First-principles data

| Crystal | Space group | Case | Theory | Remark | Result |
|---|---|---|---|---|---|
| hexagonal PdBaO₃ | P6₃mc, no. 186 | - | SevenNet-0 (machine-learned potential) | - | enthalpy of formation -1.4 eV/atom |
| monoclinic CdNa₂SiSe₂S₂ | C2, no. 5 | - | HSE06 hybrid DFT | - | mean nearest-neighbor distance dNN(Se) 2.291 angstrom; mean nearest-neighbor distance dNN(S) 2.132 angstrom |
| Zr2TiAl | Fm-3m | Y substituting for Zr, 1 in 16 | r2SCAN meta-GGA | - | N(E) within ~0.4 eV of EF 0.721 states/eV per atom; spin polarization near EF -14.36 %; net magnetic moment of the simulation cell (spin only) 21.85 μ_B; largest single-site spin moment (m_max) 1.784 μ_B |
| trigonal Mo₂Ta₂S₃Se₅ | P3m1, no. 156 | neutral missing Se atom (site 1 of 5), 48-atom host supercell | HISS | - | N(E) within ~0.4 eV of EF 0.314 states/eV per atom |
| PdPtF8 | Imm2 | - | r2SCAN meta-GGA | doubtful: the cell and its end members may not have kept one structure | alloy formation enthalpy from the I41md parent compounds PdF₄ and PtF₄ -7.290 meV per atom |
| V3Mn4Si | R-3m | Pb substituting for Si, 1 in 4 | r2SCAN+rVV10 | doubtful | N(E) within ~0.4 eV of EF 0.551 states/eV per atom; spin polarization near EF 20.61 %; net magnetic moment of the simulation cell (spin only) 17.88 μ_B; largest single-site spin moment (m_max) 2.692 μ_B |
| trigonal Co₉WTa₂ | P3̄m1, no. 164 | (0001) facet, film thickness 12.4 Å | PET-OMat-S (machine-learned potential) | - | surface energy 2.4 J m-2 |
| monoclinic Al₂Ga₃BAs₆ | Cm, no. 8 | - | SOGGA11 | - | volume 21 Å³ per atom |
| tetragonal CoIrTa₄ | P4/mcc, no. 124 | (101) facet, film thickness 7.8 Å | HSE06 hybrid DFT | - | N(E) within ~0.2 eV of EF 0.644 states/eV per atom |
| ZrGe3S2Se6 | P1 | - | DFT-LDA | doubtful: it includes the strain energy of another functional's geometry | enthalpy of formation -0.5 eV/atom |
| tetragonal Al₂Ru | I4/mmm, no. 139 | - | optPBE-vdW | - | calculated energy gap between occupied and unoccupied states 0.000 eV |
| orthorhombic CrLaS₃ | Pnma, no. 62 | (010) facet, film thickness 5.7 Å | HSE06 hybrid DFT | - | calculated bandgap energy 1.3 eV |
| orthorhombic ZrBaO₃ | Imma, no. 74 | - | DFT (PBEsol) | - | lattice parameter along the a axis 5.905 angstrom; unit cell dimension b 8.342 angstrom; unit-cell parameter c 5.918 angstrom |
| orthorhombic NbAgCs₂S₄ | Fddd, no. 70 | (010) facet, film thickness 14.1 Å | PET-MAD-S 1.6+D3(BJ) (machine-learned potential) | - | surface energy 0.3 J m-2 |
| monoclinic Nb₂Ti₄CN₅ | C2/m, no. 12 | - | HSE06 hybrid DFT | doubtful: it includes the strain energy of another functional's geometry | enthalpy of formation -1.5 eV/atom |
| ZrWMo2S8 | P-6m2 | Cr substituting for Mo, 1 in 6 | OFR2 | doubtful: it includes the strain energy of another functional's geometry | substitution energy E_sub 1.1 eV |